Calculated properties

amorphous GaZnO_x (Ga/Zn = 5/1), O atom (neighbours Ga at 1.83 Å (which has 4 O), Ga at 1.95 Å (5 O), Zn at 2.07 Å (4 O)), non-defective cell, melt-quench realization 3, spectrum broadened by 1 eV, photon energies calibrated using the experimental ZnO peak by LAK with a full core hole on r2SCAN geometries (remark: such values missed their lab check; a learned potential made the glass) => O K-edge XANES onset energy at σ = 0.25 Mb 532.44 eV, center of gravity of the O K-edge absorption from 528 to 548 eV 538.29 eV, photon energy of the 1st of 2 absorption maxima at the oxygen K edge 534.3 eV, position of the 2nd of 2 oxygen K-edge absorption peaks 540.7 eV
amorphous In-Ga oxide (In:Ga = 1:5), O atom (neighbours Ga at 1.79 Å (which has 4 O), In at 2.00 Å (4 O); 2.5 Å from the defect) at an O vacancy (charge +2; the missing O was bonded to 4 Ga; nearest metals Ga at 2.2 Å, Ga at 2.3 Å, Ga at 3.1 Å, Ga at 3.1 Å and Ga at 3.1 Å), 1 eV broadening, energy scale calibrated to ZnO's measured peak by r2SCAN with a full core hole (remark: such values missed their lab check; a learned potential made the glass; includes a lasting rearrangement of the glass) => O K-edge XANES onset energy at σ = 0.25 Mb 529.95 eV, center of gravity of the O K-edge absorption from 528 to 548 eV 538.06 eV, photon energy of the 1st of 4 absorption maxima at the oxygen K edge 530.5 eV, position of the 2nd of 4 oxygen K-edge absorption peaks 532.7 eV, O K-edge absorption peak energy (3rd of 4 peaks) 535.4 eV, location of the 4th of 4 maxima in the O K-edge absorption cross-section 539.2 eV
amorphous InZnO_x (In/Zn = 1/5), O atom (neighbours Zn at 1.94 Å (which has 4 O), Zn at 1.98 Å (4 O), Zn at 2.02 Å (5 O), In at 2.13 Å (5 O)), non-defective cell, melt-quench realization 2, spectrum broadened by 1 eV, photon energies calibrated using the experimental ZnO peak by r2SCAN with half a core hole (remark: such values missed their lab check; a learned potential made the glass) => O K-edge XANES onset energy at σ = 0.25 Mb 531.96 eV, center of gravity of the O K-edge absorption from 528 to 548 eV 538.93 eV, photon energy of the 1st of 3 absorption maxima at the oxygen K edge 535.4 eV, position of the 2nd of 3 oxygen K-edge absorption peaks 538.6 eV, O K-edge absorption peak energy (3rd of 3 peaks) 543.9 eV
Ga₂O₃ (amorphous), O atom (neighbours Ga at 1.81 Å (which has 4 O), Ga at 1.94 Å (6 O), Ga at 2.00 Å (6 O)), non-defective cell, melt-quench realization 5, spectrum broadened by 1 eV, photon energies calibrated using the experimental ZnO peak by LAK with a full core hole on r2SCAN geometries (remark: such values missed their lab check; a learned potential made the glass) => O K-edge XANES onset energy at σ = 0.25 Mb 532.18 eV, center of gravity of the O K-edge absorption from 528 to 548 eV 538.80 eV, photon energy of the 1st of 3 absorption maxima at the oxygen K edge 534.5 eV, position of the 2nd of 3 oxygen K-edge absorption peaks 539.4 eV, O K-edge absorption peak energy (3rd of 3 peaks) 544.1 eV
amorphous GaZnO_x (Ga/Zn = 2/1), O atom (neighbours Ga at 1.83 Å (which has 4 O), Ga at 1.84 Å (5 O), Zn at 2.02 Å (4 O)), non-defective cell, melt-quench realization 4, spectrum broadened by 1 eV, photon energies calibrated using the experimental ZnO peak by r2SCAN with a full core hole (remark: such values missed their lab check; a learned potential made the glass) => O K-edge XANES onset energy at σ = 0.25 Mb 532.83 eV, center of gravity of the O K-edge absorption from 528 to 548 eV 538.53 eV, photon energy of the 1st of 2 absorption maxima at the oxygen K edge 535.0 eV, position of the 2nd of 2 oxygen K-edge absorption peaks 536.9 eV
amorphous 3:2:1 indium-gallium-zinc oxide, O atom (neighbours In at 2.07 Å (which has 5 O), In at 2.10 Å (4 O), In at 2.13 Å (5 O)), non-defective cell, melt-quench realization 2, spectrum broadened by 1 eV, photon energies calibrated using the experimental ZnO peak by r2SCAN with half a core hole (remark: such values missed their lab check; a learned potential made the glass) => O K-edge XANES onset energy at σ = 0.25 Mb 531.44 eV, center of gravity of the O K-edge absorption from 528 to 548 eV 538.29 eV, photon energy of the 1st of 2 absorption maxima at the oxygen K edge 533.0 eV, position of the 2nd of 2 oxygen K-edge absorption peaks 537.4 eV
amorphous InGaZnO4 of low density (5.53 g/cm³), O atom (neighbours Ga at 1.88 Å (which has 4 O), Ga at 1.98 Å (4 O), In at 2.04 Å (5 O)), defect-free, quenched sample 6, 1 eV broadening, energy scale calibrated to ZnO's measured peak by LAK with a full core hole on r2SCAN geometries (remark: such values missed their lab check; a learned potential made the glass) => O K-edge XANES onset energy at σ = 0.25 Mb 531.68 eV, center of gravity of the O K-edge absorption from 528 to 548 eV 538.60 eV, photon energy of the 1st of 3 absorption maxima at the oxygen K edge 534.3 eV, position of the 2nd of 3 oxygen K-edge absorption peaks 538.1 eV, O K-edge absorption peak energy (3rd of 3 peaks) 545.2 eV
amorphous Ga-Zn oxide (Ga:Zn = 1:1), O atom (neighbours Ga at 1.85 Å (which has 4 O), Ga at 1.87 Å (4 O), Zn at 2.00 Å (3 O), Zn at 2.43 Å (4 O); 3.48 Å from the defect) at an O vacancy (charge 0; the missing O was bonded to 2 Ga and 1 Zn; nearest metals Ga at 1.4 Å, Zn at 1.8 Å, Ga at 2.1 Å, Ga at 3.3 Å and Zn at 3.3 Å), 1 eV broadening, energy scale calibrated to ZnO's measured peak by LAK with a full core hole on r2SCAN geometries (remark: such values missed their lab check; a learned potential made the glass) => O K-edge XANES onset energy at σ = 0.25 Mb 532.60 eV, center of gravity of the O K-edge absorption from 528 to 548 eV 538.76 eV, O K-edge absorption peak energy (single peak) 536.1 eV